Calculated properties

Task: estimate the transition-state theory on HSE06-D3(BJ)//r²SCAN+rVV10 result for the reaction C2H2(g) → C2H2* (addition to dangling bonds; one C atom bonds to each site) at two top atoms that face each other across a trough (bare Si and bare Si) on otherwise H-terminated Si(110) (surface cell area 1.25 nm²) (remark: r2SCAN+rVV10 missed its lab check on barriers).
Answer: lg(r/s⁻¹) per free surface site, gas → TS, 1 Torr, 600 °C 4.8, lg(r/s⁻¹) per free surface site, gas → TS, 1 Torr, 800 °C 4.8 and lg(k/s⁻¹), adsorbed state → TS, at 400 °C 11.5

Q: What does transition-state theory on rev-vdW-DF2//r²SCAN+rVV10 give for the etch step (*C)2(*CF)CF + F(g) → (*C)2CF2 + *CF• (F• breaking the C-C dimer bond) on diamond(100)-(2×1), with one F on each dimer atom (1.01 nm² cell) (remark: r2SCAN+rVV10 missed its lab check on barriers; semilocal DFT tends to lower or remove radicals' barriers)?
A: The log10 of the pseudo-first-order rate constant in s⁻¹ per free site, from the gas at 1 Torr and 25 °C is -30.4, the log10 of the pseudo-first-order rate constant in s⁻¹ per free site, from the gas at 1 Torr and 250 °C is -15.7, the log10 of the pseudo-first-order rate constant in s⁻¹ per free site, from the gas at 1 Torr and 600 °C is -7.9, the log10 of the rate coefficient in s⁻¹ for crossing the activation barrier from the adsorbed state, 25 °C is -25.3 and the log10 of the rate coefficient in s⁻¹ for crossing the activation barrier from the adsorbed state, 250 °C is -9.6.

Q: What does transition-state theory on ωB97M-V//r²SCAN+rVV10 with a CCSD(T) cluster correction give for the ligand transfer F* + HBr → Br* + HF, which hands Br to a top Si atom (originally bonded to 3 O and 1 F) on amorphous SiO₂ with 4.1×10¹⁴ F atoms/cm² (surface unit cell of 1.45 nm²) (remark: r2SCAN+rVV10 missed its lab check on barriers; one patch of a glass that a learned potential made; the surface is metastable, as it has a lower form)?
A: The log10 of the pseudo-first-order rate constant in s⁻¹ per free site, from the gas at 1 Torr and 150 °C is -20.2, the log10 of the pseudo-first-order rate constant in s⁻¹ per free site, from the gas at 1 Torr and 250 °C is -15.8, the log10 of the pseudo-first-order rate constant in s⁻¹ per free site, from the gas at 1 Torr and 350 °C is -12.9, the log10 of the rate coefficient in s⁻¹ for crossing the activation barrier from the adsorbed state, 150 °C is -14.8, the log10 of the rate coefficient in s⁻¹ for crossing the activation barrier from the adsorbed state, 250 °C is -9.8 and the log10 of the rate coefficient in s⁻¹ for crossing the activation barrier from the adsorbed state, 350 °C is -6.4.

Q: What does transition-state theory on RPBE//r²SCAN+rVV10 give for the reaction Si3H8(g) → Si3H7* + H* (dissociative adsorption) at the two atoms of one dimer (bare Ge and bare Ge) on otherwise H-covered Ge(001)-2×1 (2.56 nm² cell) (remark: r2SCAN+rVV10 missed its lab check on barriers)?
A: The lg(r/s⁻¹) per free surface site, gas → TS, 1 Torr, 300 °C is -7.5, the lg(r/s⁻¹) per free surface site, gas → TS, 1 Torr, 400 °C is -6.3 and the lg(r/s⁻¹) per free surface site, gas → TS, 1 Torr, 500 °C is -5.5.